HfZr2S3Te3 (space group Cm, #8) (under 1.5 GPa) was studied in r²SCAN+D3(BJ), where its longest distance from Hf to its first shell of neighbours equals 2.504 Å and its change in volume equals -4.608 %. HfNi2Ru4Zn (space group Amm2, #38) (ε_biax = -2.25% in the (001) plane) was studied in r2SCAN meta-GGA, where its longest distance from Hf to its first shell of neighbours equals 2.742 Å and its strain normal to the (001) plane equals 2.811 %.